DFT results

Task: estimate the SOGGA result for a neutral Lu vacancy in Ra2LuMoO6 in Fm-3m (40-atom cell, from the pure elements).
Answer: defect formation energy 5.01 eV

Q: What does r2SCAN+SOC give for the F6FrRu(11-20) surface in R-3m, rhombohedral (d_slab = 4.1 Å)?
A: The largest spin moment on one atom is 2.178 μB and the largest orbital moment on one atom, in size is 0.033 μB.

Task: estimate the DFT (PBEsol) result for a (0 0 1) slab of KAuI4 (potassium tetraiodoaurate) in P21/c, monoclinic (d_slab = 20.3 Å).
Answer: computed smallest direct gap 0.571 eV

Task: estimate the DFT-LDA result for CrHfSi2Ti in Cmmm, orthorhombic.
Answer: energy of formation -0.67 eV/atom